Simulation summary

r²SCAN run on Mn3Co4Ge6(111) surface (Cmm2) finished: surface energy = 1.32 J/m²
r²SCAN run on Fe5BeB2 (I4/mcm), (100) surface finished: surface energy = 2.95 J/m²
r2SCAN+rVV10 run on PNF2(010) surface (Cmc2_1) finished: surface energy = 0.13 J/m²
r²SCAN run on NbPO5(001) surface (C2/c) finished: surface energy = 0.53 J/m²
r²SCAN run on Pd13S2(103) surface (P-1) finished: surface energy = 1.20 J/m²
GGA-PBEsol run on ZrNb3Fe8(10-11) surface (P3m1) finished: surface energy = 3.10 J/m²
r²SCAN run on Th14Hf7TiO44(110) surface (P1) finished: surface energy = 1.34 J/m²
r²SCAN run on ThVO4(310) surface (I4_1/amd) finished: surface energy = 0.88 J/m²
GGA-PBEsol run on Y2CoN2 (I4/mmm), (110) surface finished: surface energy = 1.22 J/m²
r²SCAN run on ZrIr4Zn(113) surface (P4/mmm) finished: surface energy = 2.27 J/m²
r²SCAN run on K5Ag8TbF32(110) surface (P422) (remark: may be polar) finished: surface energy = 0.29 J/m²
r²SCAN run on Mn3Cu4Si (P-6m2), (10-10) surface finished: surface energy = 1.37 J/m²
r²SCAN run on BiIr2O6(0001) surface (P-31m) (remark: may be polar) finished: surface energy = 0.75 J/m²
r²SCAN run on Mg2GaSbN4(001) surface (Pmn2_1) (remark: may be polar) finished: surface energy = 1.51 J/m²
r²SCAN run on ScTiMn4 (R3m), (21-31) surface finished: surface energy = 1.86 J/m²
r²SCAN run on Fe3Co4B3 (P63mc), (20-21) surface finished: surface energy = 2.75 J/m²
r²SCAN run on Co7Ni(211) surface (Fm-3m) finished: surface energy = 2.63 J/m²
r²SCAN run on SrBeO2(02-21) surface (P3_121) finished: surface energy = 1.10 J/m²
r2SCAN+rVV10 run on AgSbSe(110) surface (P-1) finished: surface energy = 0.39 J/m²
r2SCAN+rVV10 run on NaCdInBi2(010) surface (P2/m) finished: surface energy = 0.38 J/m²
r²SCAN run on Sr3Ti4Si16N28(111) surface (P-43m) finished: surface energy = 1.73 J/m²
r2SCAN+U run on Mn2WF7(11-1) surface (C2) finished: surface energy = 0.58 J/m²
r²SCAN run on Pd9Pb(112) surface (P4/mmm) finished: surface energy = 1.51 J/m²
r2SCAN+rVV10 run on BiHg3Se4Br(10-13) surface (P6_3mc) (remark: perhaps lowered by a distortion) finished: surface energy = 0.39 J/m²